Simulation summary

Compound  Symmetry  Method  Average electron effective mass [m0]
ordered Cd0.4Mg0.6S0.2Se0.8  R3m, #160  r2SCAN+rVV10  0.18